Calculated properties

compound & space group & case & theory & remark & result \\
\hline
gas-phase oxidative addition Ru(CH3)Cp(CO) + CH3OH → RuH(CH3O)(CH3)Cp(CO) & - & - & ωB97X-D3(BJ) & - & Ru Hirshfeld charge (first reactant) 0.32 e; length of the oxygen–hydrogen bond that reacts in the second reactant 0.96 Å; Mayer bond order (MBO) of the reactive O–H bond in the second reactant 0.98; O Hirshfeld charge (reactant 2) -0.26 e \\
non-crystalline In–Ga–Zn oxide with [In]:[Ga]:[Zn] = 5:1:6 & - & In atom (bonded to 5 O; 3.48 Å from the defect) at interstitial H (charge -1; as a hydroxyl; nearest metals Zn at 2.3 Å, Zn at 2.6 Å, In at 2.7 Å, In at 2.9 Å and In at 2.9 Å) & LAK on r2SCAN geometries & such values missed their lab check, which had only other elements; a learned potential made the glass; it may ionize in a larger cell; metals trap two of the electrons, and in HSE06 such forms are almost never as stable as charge +1; includes a lasting rearrangement of the glass & indium-115 quadrupolar coupling C_Q 194 MHz \\
heterobilayer of ZrSSe over HfSe2, stacked AbC AcB, with atomic planes S, Zr, Se from the bottom up in the upper layer & - & registry given bottom first, anions in caps, strained to a shared lattice constant a & LDA & not checked against measurements; rough, as the gap is nearly or fully closed & interlayer spacing d (between the facing atomic planes) 2.921 Å; electrostatic potential step Δφ across the slab (vacuum above minus below) -16.9 mV; interlayer shear mode (SM) frequency for rigid layers 12.2 cm^-1; rigid-layer breathing mode frequency 32.1 cm^-1 \\
excess carbon atom in a-W64B20N16 & - & in one cell, at the highest saddle of the easiest endless path, with nearby atoms B 1.57, B 1.66, W 2.07, W 2.09, W 2.18 Å away, without zero-point energy & RPBE on rescaled r2SCAN geometries & not checked against measurements; a cell of the glass isn't fully settled; the settled glass's own saddles weren't calculated, which makes the barrier unsure; an unconverged hop may be higher; for H in metallic glasses such barriers are mostly above the measured ones; a learned potential made the glass & activation energy for carbon permeation per atom, relative to diamond 2.03 eV; Ea,diff 2.26 eV \\
one S atom on free-standing monolayer 1H-MoS2 with O in place of one S of the upper face & - & where it lands from above & r2SCAN+rVV10 & within the noise & harmonic vib. freq. of the guest (3rd highest, fixed host) 99 cm^-1 \\
amorphous In-Zn oxide (In:Zn = 1:3) & - & Zn atom (bonded to 4 O; 2.86 Å from the defect) at interstitial H (charge +1; as a hydroxyl; nearest metals Zn at 2.3 Å, Zn at 2.4 Å, In at 2.7 Å, Zn at 2.9 Å and Zn at 3.2 Å) & r2SCAN & such values missed their lab check; a learned potential made the glass; includes a lasting rearrangement of the glass & C_Q (e²qQ/h) of ⁶⁷Zn 11.3 MHz; electric-field-gradient (EFG) asymmetry η 0.42 \\
a-Ga2O3 & - & one triplet O2 molecule, at one cell's bottleneck, in a ring of 5 Ga and 5 O atoms, centred 1.66 Å from the nearest atom of the undisturbed glass, closest contact O to Ga 2.28 Å & r2SCAN+rVV10 & a learned potential made the glass; bonds of the glass change; the search can miss sites where the gas takes an electron or reacts; a lower path may be missing & jump distance 2.3 Å; maximum host-atom displacement between the endpoints of the migration step 1.1 Å \\
non-crystalline In–Ga–Zn oxide with [In]:[Ga]:[Zn] = 4:1:1 & - & O atom (bonded to 2 In and 1 Ga; 3.16 Å from the defect) at an O vacancy holding one H (charge -1; as H on metal; the missing O was bonded to 3 In and 1 Zn; nearest metals In at 1.9 Å, Zn at 2.2 Å, In at 2.3 Å, In at 2.5 Å and Ga at 3.2 Å) & r2SCAN & such values missed their lab check; a learned potential made the glass; it may ionize in a larger cell; metals trap two of the electrons, and in HSE06 such forms are almost never as stable as charge +1 & oxygen-17 quadrupolar coupling C_Q 4.06 MHz; electric-field-gradient (EFG) asymmetry η 0.27 \\
thermal ALD of HfSi on Si-terminated HfSi(210) (axes b < c < a) from HfCp2Cl2, then Si2Cl6, then H2 & - & doses: 10 Pa for 2 s then 100 Pa for 10 s then 100 Pa for 10 s, with 5 s purges & a mean-field microkinetic model on r2SCAN+rVV10//rev-vdW-DF2 (worse than guessing on published processes) & this model missed its lab check; the model has no sink for the precursor's carbon, so any that stays limits growth; some by-products' volatility is assumed; no growth of HfSi, with solid HfC favoured; that may be false, as this functional puts deposition too far uphill & net GPC (Hf, 100 °C) 0.00 atoms/nm²; net GPC (Si, 100 °C) 0.00 atoms/nm² \\
Ir & Fm-3m & (111) cleavage through a layer of substitutional Bi on Ir sites, 3.91 Bi atoms/nm² (1 per 4 primitive surface cells), charge-neutral supercell, cleaved between atomic layers 2.22 Å apart & r2SCAN & - & energy per unit area to pull the two halves far apart without relaxation 3.762 J m-2 \\
amorphous La2O3 & - & reaction La-O + H2O → La-OH + H-O of one molecule with one La-O bond, at one 2.45 Å bond picked for a low transition state, with the attacked La bonded to 6 O, and the leaving O to 4 La at angles of 91°, 102° and 152° to the bond & PBE0-D3(BJ) on r2SCAN+rVV10 geometries & barely checked against measurements; a learned potential made the glass; other bonds change too; probably about 0.2 eV too low, to judge by coupled cluster on molecules; the search is unsure in glasses with a metal; next to no barrier is left with zero-point energy; the attacked bond doesn't fully break & ΔE‡ relative to the molecule's lowest minimum beside the bond 0.05 eV \\
NH2/NH-terminated β-Si3N4(10-10) (4.5 NH2 nm⁻², 4.5 NH nm⁻²) & - & band of the scissor of NH2 bonded to Hf and Si (mixed with the scissor of NH2 bonded to Si; one mode per cell) at the reacting site after the step N-H* + Hf(NMe2)4 → N-Hf(NMe2)3* + HNMe2, A_cell = 1.3 nm² & rev-vdW-DF2 & not checked against measurements; the product may have lower forms & IR intensity per cell from the dynamic dipole normal to the surface 1.5 km/mol \\
rutile SnO2 & P42/mnm & defect pair of a Sb atom occupying a Sn lattice site and a Sn vacancy defect (Sb_Sn–Vac_Sn), charge -2, spin 1/2, about C1 symmetry, nucleus: O with 2 Sn at 2.06 to 2.09 Å, with the most spin & DD-PBE0 on HSE06 geometries & not fully relaxed & isotropic ¹⁷O hyperfine constant A_iso -50.2 MHz; anisotropic part b of the ¹⁷O hyperfine interaction (A∥ = a_iso + 2b) -133 MHz; e²qQ/h for ¹⁷O -14.2 MHz; ∫(ρ↑ − ρ↓) dV over the atom's Voronoi cell 0.910 electrons \\
transition state in the aqueous cleavage of the Si-O bond of SiH2(GeH3)-OH (a cluster model of SiGe) by H3PO4 & - & 3 further explicit waters, etchant at 1 mol/L, direct path with no adduct; at this point: Si-O forms, Si-O breaks and 3 H transfers & B3LYP-D4/C-PCM & - & internuclear distance of the scissile Si–O bond to the leaving group 1.708 Å; magnitude of the imaginary vibrational frequency 323 cm^-1; r(Si–O, forming) 2.827 Å; bond angle between the attacking and departing groups 164 degrees \\
(Mg_Zn, V_O) defect pair at the 180° domain wall parallel to (21-30) in hexagonal wurtzite ZnO & - & kinked IDB*, kink spacing 2½ cells, migrating by kink motion, charge state 0, defect at fractional coordinates (0.333, 0.667, 0) and (-0.333, 0.333, 0) of the nonpolar parent cell, one defect per 89 Å² of wall & r2SCAN+rVV10 & - & minimum Mg bond length at the lowest-energy domain-wall site 1.93 Å; Bader atomic charge of Mg in the minimum-energy configuration at the domain wall 1.71 e; minimum Mg bond length in the lower-energy domain 1.94 Å; Mg Bader charge in the more stable domain 1.71 e \\
4H-SiC & - & S atom occupying a C lattice site (S_C), 4H polytype, charge +2, C3v symmetry, atom: the defect's S, with 4 Si as neighbours & RPBE at r2SCAN's lattice & - & Einstein wavenumber ν̃_E in the stiffest direction with the remaining atoms held fixed 406 cm^-1 \\